When YLaNa2TeS3 [Pm] is calculated with PBEsol, the crystal density is 4.026 g/cc, the mean nearest-neighbour distance is 2.835 Å, the a-axis length is 7.204 Å, the b-axis lattice constant is 4.152 Å, the c-axis lattice parameter is 7.220 Å and the lattice angle β of the conventional cell is 108.1 deg.
We ran r2SCAN on a substitutional tungsten impurity at the molybdenum site (8-fold site) in Mo4Ta [I4/mmm] (substituted fraction x = 1/20) and found that its density of states within about 0.4 eV of the Fermi energy is 0.438 states/eV per atom.
We ran PBEsol on a substitutional ruthenium impurity at the molybdenum site in copper molybdate-III (substituted fraction x = 1/4) (remark: not the ground state) and found that its density of states within about 0.4 eV of the Fermi energy is 0.372 states/eV per atom, its net μ_spin per cell is 0.027 μ_B and its highest spin moment of any atom is 0.448 μ_B.
We ran r2SCAN on a substitutional silicon impurity at the gallium site (next to 4 Cu, 4 Ga and 2 Pd) in Ga8Cu3Pd2 [Cmmm] (substituted fraction x = 1/16) and found that its density of states within about 0.4 eV of the Fermi energy is 0.292 states/eV per atom.
When TaMoVO6 [P-421m] is calculated with PBEsol, the single-crystal elastic constant C33 is 417.4 GPa, the single-crystal elastic constant C44 is 119.5 GPa and the Voigt-Reuss-Hill Poisson ratio ν_VRH is 0.309.
When a neutral Mo-on-Se antisite (site 3 of 6) in TaWMoSe6 [Cm] (27-atom cell, from the pure elements) is calculated with optPBE-vdW (remark: doubtful: it includes the strain energy of another functional's geometry), the E_f is 3.7 eV.
We ran rev-vdW-DF2 on a substitutional lanthanum impurity at the barium site in InMg6Ba2 [C2/m] (substituted fraction x = 1/8) and found that its density of states within about 0.4 eV of the Fermi energy is 0.663 states/eV per atom.
We ran MACE-MPA-0 (machine-learned potential) on Ag7CuRh [Imm2] and found that its volume per atom is 17 Å³ per atom.